Task: estimate the transition-state theory on ωB97M-V//r2SCAN+rVV10 result for the reaction N-H* + Ru(EtCp)2 → N-Ru(EtCp)* + EtCpH (Ru(EtCp)2 = bis(ethylcyclopentadienyl)ruthenium) at a full inhibitor layer of acetylacetone (enol) (bound by Hacac + NH2* → C5H7O2* + NH3; 3.4 per nm²) on amorphous Si3N4 with 4.3 NH2 and 4.3 NH per 100 Å² of surface (A = 1.16 nm², P = 10 Pa) (remark: not checked against measurements; from a constrained structure, not a true saddle; its edge-sharing tetrahedra may be unusually reactive; one patch of a glass that a learned potential made; the slab has a lower form; with estimated vibrations).
Answer: Arrhenius activation energy of the reaction from the adsorbed state (250 °C) 6.67 eV, log10 of the rate constant of the reaction from the adsorbed state in s⁻¹ (250 °C) -51.3 and log10 of the reaction probability per collision (250 °C) -62.1

Q: What does transition-state theory on r2SCAN+rVV10 give for the reaction Hf(NMe2)4 → C8H23HfN4* + H* (by C-H scission; Hf(NMe2)4 = tetrakis(dimethylamido)hafnium) at a full inhibitor layer of (dimethylamino)trimethylsilane (bound by SiMe3(NMe2) → SiC5H14N* + ½ H2; 1.8 per nm²), less one molecule per cell, on clean (111) surface of platinum (A = 1.67 nm², P = 10 Pa) (remark: not checked against measurements; with estimated vibrations)?
A: The Arrhenius activation energy of the reaction from the adsorbed state (250 °C) is 0.78 eV, the log10 of the prefactor of the reaction from the adsorbed state in s⁻¹ (250 °C) is 13.1, the log10 of the rate constant of the reaction from the adsorbed state in s⁻¹ (250 °C) is 5.6, the log10 of the reverse rate constant in s⁻¹ (250 °C) is 3.5 and the log10 of the reaction probability per collision (250 °C) is 0.0.

Q: What does transition-state theory on optB88-vdW//r2SCAN+rVV10 give for the reaction [C4H7O2]* + Mo(CO)6 → [C4H7O2]Mo(CO)5* + CO at a full inhibitor layer of butanoic acid (bound by nPrCOOH + OH* → C4H7O2* + H2O; 4.5 per nm²), less one molecule per cell, on a-Al2O3 (7.2 OH/nm²) (A = 1.11 nm², P = 10 Pa) (remark: not checked against measurements; an unconfirmed saddle; one patch of a glass that a learned potential made; the reference layer relaxed to a lower form; the slab has a lower form; with estimated vibrations)?
A: The Arrhenius activation energy of the reaction from the adsorbed state (250 °C) is 1.59 eV, the log10 of the rate constant of the reaction from the adsorbed state in s⁻¹ (250 °C) is -3.9, the log10 of the reverse rate constant in s⁻¹ (250 °C) is 8.9 and the log10 of the reaction probability per collision (250 °C) is -10.8.

Q: What does transition-state theory on r2SCAN+rVV10 give for the reaction WF5* + H2 → WHF4* + HF on amorphous SiO2 with an OH density of 4.1 per nm², holding the product of O-H* + WF6 → O-WF5* + HF (A = 1.45 nm², P = 10 Pa) (remark: not checked against measurements; one patch of a glass that a learned potential made; the reference surface relaxed to a lower form; the slab has a lower form)?
A: The Arrhenius activation energy of the reaction from the adsorbed state (250 °C) is 1.62 eV, the log10 of the prefactor of the reaction from the adsorbed state in s⁻¹ (250 °C) is 9.8, the log10 of the rate constant of the reaction from the adsorbed state in s⁻¹ (250 °C) is -5.9, the log10 of the reverse rate constant in s⁻¹ (250 °C) is 10.1 and the log10 of the reaction probability per collision (250 °C) is -18.8.

Q: What does transition-state theory on r2SCAN+rVV10 give for the reaction Mo(C6H6)2 → C12H11Mo* + H* (by C-H scission) on clean (0001) surface of ruthenium (A = 1.01 nm², P = 10 Pa) (remark: this method missed its lab check on sticking probabilities; crowded by its periodic images; the adsorbed molecule has a nearly broken bond)?
A: The Arrhenius activation energy of the reaction from the adsorbed state (250 °C) is 0.97 eV, the log10 of the prefactor of the reaction from the adsorbed state in s⁻¹ (250 °C) is 13.9 and the log10 of the rate constant of the reaction from the adsorbed state in s⁻¹ (250 °C) is 4.6.

Q: What does transition-state theory on r2SCAN+rVV10 give for the reaction O-H* + HfI4 → O-HfI3* + HI at a full inhibitor layer of trimethoxy(propyl)silane (bound by Si(nPr)(OMe)3 + H* → SiC5H13O2* + CH4O; 2.5 per nm²) on a-HfO2 (6.7 OH/nm²) (A = 1.19 nm², P = 10 Pa) (remark: not checked against measurements; an unconfirmed saddle; one patch of a glass that a learned potential made; with estimated vibrations)?
A: The Arrhenius activation energy of the reaction from the adsorbed state (250 °C) is 0.61 eV, the log10 of the prefactor of the reaction from the adsorbed state in s⁻¹ (250 °C) is 12.2, the log10 of the rate constant of the reaction from the adsorbed state in s⁻¹ (250 °C) is 6.4, the log10 of the reverse rate constant in s⁻¹ (250 °C) is 3.2 and the log10 of the reaction probability per collision (250 °C) is -7.3.

Task: estimate the transition-state theory on optB88-vdW//r2SCAN+rVV10 result for the reaction HfCpCl3 → C5H4Cl3Hf* + H* (by C-H scission; HfCpCl3 = trichloro(cyclopentadienyl)hafnium) on clean (110) surface of tungsten (A = 1.13 nm², P = 10 Pa) (remark: r2SCAN+rVV10 missed its lab check on sticking probabilities; a lower path may exist; the adsorbed molecule has a nearly broken bond; with estimated vibrations).
Answer: Arrhenius activation energy of the reaction from the adsorbed state (250 °C) 0.52 eV and log10 of the rate constant of the reaction from the adsorbed state in s⁻¹ (250 °C) 7.7

Task: estimate the transition-state theory on HSE06-D3(BJ)//r2SCAN+rVV10 result for the reaction Ru(dmbd)(CO)3 → Ru(dmbd)(CO)2* + CO (Ru(dmbd)(CO)3 = tricarbonyl(2,3-dimethylbutadiene)ruthenium) on Cl/Si(100)-(2×1) at one Cl per dimer atom (A = 1.18 nm², P = 10 Pa) (remark: r2SCAN+rVV10 missed its lab check on sticking probabilities; the saddle may be that of another motion).
Answer: Arrhenius activation energy of the reaction from the adsorbed state (250 °C) 1.78 eV, log10 of the rate constant of the reaction from the adsorbed state in s⁻¹ (250 °C) -3.1, log10 of the reverse rate constant in s⁻¹ (250 °C) 9.4 and log10 of the reaction probability per collision (250 °C) -16.5

Q: What does transition-state theory on rev-vdW-DF2//r2SCAN+rVV10 give for the reaction O-H* + Ru(tmm)(CO)3 → O-Ru(CO)3(tmm·H)* (Ru(tmm)(CO)3 = tricarbonyl(trimethylenemethane)ruthenium) at a full inhibitor layer of pyridine (bound by pyridine + H* → C5H6N*; 1.4 per nm²), less one molecule per cell, on a-TiO2 (4.1 OH/nm²) (A = 1.46 nm², P = 10 Pa) (remark: not checked against measurements; one patch of a glass that a learned potential made; with estimated vibrations)?
A: The Arrhenius activation energy of the reaction from the adsorbed state (250 °C) is 0.85 eV, the log10 of the rate constant of the reaction from the adsorbed state in s⁻¹ (250 °C) is 4.5, the log10 of the reverse rate constant in s⁻¹ (250 °C) is 2.9 and the log10 of the forward rate per site in s⁻¹, ignoring the reverse reaction (250 °C) is -4.6.